Simulation summary

La6Zn5Si (Cmmm) by DFT-r2SCAN → per-atom electron population of the occupied Si(3p) states 2.9, occupied Si 3p band centre relative to E_F -1.78 eV